According to PBE, ErAgSn (P63mc) (remark: 4f moments left out) has a magnetic moment of 0.00 μ_B/atom.